Calculated properties

We ran rev-vdW-DF2 on the (10-10) facet of Ca1 Ge1 Pt1 (P-62m) (d_slab = 18.2 Å) and found that its calculated band gap is 0.00 eV.
We ran r²SCAN on Ga_Sc^{0} (next to 2 Ga, 1 Se and 3 Te) in Ga1 Sc4 Se1 Te2 (P2/m) (supercell size: 32 atoms, reference: pure elements) and found that its formation energy E_f is 2.30 eV.
When a (110) film of La2Sc (about 10 Å thick, with Ag for the outermost La) is calculated with PBEsol, the average DOS within approximately ±0.2 eV of the Fermi level is 1.267 states/eV per atom.
We ran PBEsol on the (11-20) surface of CsIrS2 (P63/mmc) (7.5 Å film) and found that its VBM depth below vacuum is 3.17 eV.
We ran BEEF-vdW on a neutral I vacancy (site 1 of 2) in CoI3 (C2/m) (32-atom cell) and found that its calculated widest band gap in the vicinity of the Fermi level is 0.223 eV and its calculated E_LUMO − E_HOMO is 0.041 eV.
When V_Pd^{0} (next to 3 La and 6 Sn) in La1 Pd1 Sn1 (P31m) (27 atoms per supercell) is calculated with r²SCAN, the mean radial displacement of the defect's first coordination shell (positive outward) is -0.030 Å and the maximum host-atom displacement is 0.170 Å.
We ran TASK on the (10-10) facet of Ga1 Pt2 Ti1 (P6_3/mmc) (d_slab = 3.6 Å) and found that its work function is 3.97 eV.
We ran r²SCAN on the (110) facet of Br4 Cl2 Ru1 Tl2 (C2/m) (d_slab = 22.6 Å) and found that its mean nearest-neighbour (NN) spacing is 2.624 Å, its separation of the film's two opposite outermost atomic planes is 20.56 Å and its smallest interatomic separation is 2.290 Å.
We ran HISS on Mo1 Ni1 Ru2 (P4/mmm) and found that its average DOS within approximately ±0.4 eV of the Fermi level is 0.388 states/eV per atom.
We ran HISS on the (001) facet of Ba2 Cu1 O8 P2 (C2/m) (d_slab = 13.2 Å) (remark: not the ground state) and found that its electron affinity is 2.64 eV.
We ran r²SCAN on S_Se^{0} in Re1 S1 Se1 (I-4m2) (24 atoms per supercell) and found that its mean radial displacement of the defect's first coordination shell (positive outward) is -0.028 Å and its maximum host-atom displacement is 0.035 Å.
We ran PBEsol on Ca4 Ge1 Se5 (I4) (remark: doubtful) and found that its CBM effective mass is 0.41 m0.
We ran HSE06 on P_Ge in Bi1 Ge1 Te3 (P-1) (1 in every 6 substituted) and found that its substitution energy is 0.40 eV.
We ran r²SCAN on the (110) facet of Hf1 Ir5 Ta4 (P4/mmm) (d_slab = 4.1 Å) and found that its average DOS within approximately ±0.2 eV of the Fermi level is 0.926 states/eV per atom.
When P substituting for N (next to 2 Al and 2 Sc) in Sc5Al3N8 (P-4) (1 in 16) is calculated with MACE-MPA-0+D3(BJ) (machine-learned potential), the substitution energy is 2.48 eV.
When the (110) facet of strontium metavanadate (SrV2O6) (C2/m) (d_slab = 6.7 Å) is calculated with LDA, the E_surf is 0.59 J m-2.
When Zn substituting for As in Cu3AsS4 (I-42m) (1 in 5) is calculated with r2SCAN+SOC (remark: doubtful: it includes the strain energy of another functional's geometry), the substitution energy is -1.13 eV.
We ran PBEsol on V_N^{0} in C1 N1 Zr3 (R3m) (supercell size: 35 atoms, reference: pure elements) and found that its formation energy E_f is 3.83 eV.
We ran HISS on an atomically thin sheet of Ni2 S3 Se1 (P-3m1) (2 layers thick) and found that its average DOS within approximately ±0.2 eV of the Fermi level is 0.271 states/eV per atom.
We ran r2SCAN+SOC on the (010) facet of Mo3 Ta3 V2 (Immm) (d_slab = 6.7 Å) and found that its average DOS within approximately ±0.2 eV of the Fermi level is 0.970 states/eV per atom.
When In_Ge (8-fold site) in Ge4 Ni5 Pd1 Pt1 (P3m1) (1 in every 12 substituted) is calculated with HSE06, the average DOS within approximately ±0.4 eV of the Fermi level is 0.335 states/eV per atom.
We ran PBEsol on Cd_In (site 1 of 2) in Al1 Ga1 In2 N4 (I-4) (12.5% Cd-doped) (remark: doubtful: the moment doesn't fit the electron count, so bands are partly filled on this k-mesh) and found that its calculated widest band gap in the vicinity of the Fermi level is 0.815 eV and its calculated E_LUMO − E_HOMO is 0.000 eV.
When Co1 Fe1 Mn8 Pt6 (Fmmm) is calculated with vdW-DF2 (remark: not the ground state; doubtful: it includes the strain energy of another functional's geometry), the E_mix (ref. Mn4FePt3 and Mn4CoPt3, both Pmmm) is 1.916 meV per atom.
When V_O^{0} (5-fold site) in K3 Mn2 O8 (R-3m) (26 atoms per supercell) is calculated with mBEEF, the average DOS within approximately ±0.4 eV of the Fermi level is 0.324 states/eV per atom, the spin polarization around the Fermi energy is 96.90 %, the total magnetization of the cell is 4 Bohr magnetons and the maximum site-projected spin moment is 1.379 Bohr magnetons.
We ran HLE16 on Al3 As2 Sb1 (P6_3mc) and found that its calculated widest band gap in the vicinity of the Fermi level is 1.000 eV and its calculated E_LUMO − E_HOMO is 1.000 eV.
When In2Al2PAs3 (Cmm2) is calculated with MACE-MPA-0 (machine-learned potential), the arithmetic mean of the Voigt and Reuss shear moduli is 27.94 GPa, the Young's modulus (Voigt–Reuss–Hill average) is 73.71 GPa, the Poisson's ratio (Voigt–Reuss–Hill average) is 0.319, the Vickers hardness (empirical model) is 4.219 GPa, the longitudinal sound speed in the polycrystalline material is 4.897 km s⁻¹ and the transverse wave speed c_T in a polycrystalline solid is 2.524 km s⁻¹.
We ran PBEsol on Ru_Ti (site 1 of 2) in D024 TiPd3 (1 in every 12 substituted) and found that its substitution energy is 3.81 eV.
When a neutral Cd vacancy (site 2 of 2) in Mg3Cd2HgS6 (Cm) (36-atom cell) is calculated with PBEsol (remark: doubtful: the moment doesn't fit the electron count, so bands are partly filled on this k-mesh), the total magnetization of the cell is 1.731 Bohr magnetons and the maximum site-projected spin moment is 0.237 Bohr magnetons.
We ran PBEsol on Mo1 Ta6 W5 (Immm) and found that its Debye temperature (elastic) is 286.9 K.
When In_K^{0} in As2 In1 K2 Na1 (C2/c) (24 atoms per supercell) is calculated with LAK, the calculated widest band gap in the vicinity of the Fermi level is 1.325 eV and the calculated E_LUMO − E_HOMO is 1.325 eV.
We ran r²SCAN on Sn_Ga in Cs1 Ga1 H4 (Pnma) (12.5% Sn-doped) and found that its length of lattice vector a is 10.12 Å, its b lattice parameter is 5.817 Å, its c lattice constant is 7.913 Å, its average distance from the impurity site to the 4 nearest atoms is 1.827 Å and its volumetric strain based on volume per atom is 0.390 %.
We ran LDA on the (110) facet of Ag5 Zr1 (P4/mmm) (d_slab = 4.1 Å) (remark: doubtful) and found that its average DOS within approximately ±0.2 eV of the Fermi level is 0.851 states/eV per atom.